First-principles data

Ir6Al2B(111) surface (Fm-3m, No. 225), 9.1 Å thick film by GGA-PBEsol -> average DOS within approximately ±0.2 eV of the Fermi level 0.899 states/eV per atom
Co2NiAl3(101) surface (P4/mmm, No. 123), 10.7 Å thick film by r2SCAN+rVV10 -> average DOS within approximately ±0.2 eV of the Fermi level 0.686 states/eV per atom
Fe2Pt3(010) surface (Fdd2, No. 43), 6.5 Å thick film by r²SCAN (remark: doubtful: it includes the strain energy of another functional's geometry) -> surface energy per unit area 2.21 J/m2
Nb2Pt3(001) surface (Immm, No. 71), 14.2 Å thick film by r2SCAN+SOC -> work function 5.25 eV